Simulation summary

r2SCAN gives an O atom (of a hydroxyl; neighbours Ga at 1.92 Å (which has 4 O), In at 2.15 Å (5 O); H at 0.973 Å; 0.97 Å from the defect) at interstitial H (charge +1; as a hydroxyl; nearest metals Ga at 2.6 Å, In at 2.8 Å, Ga at 2.9 Å, Zn at 3.0 Å and Zn at 3.4 Å) in low-density amorphous InGaZnO4 (4.75 g/cm³) (remark: such values missed their lab check; a learned potential made the glass) a quadrupole coupling C_Q of ¹⁷O of -6.50 MHz and a field-gradient asymmetry η of 0.60.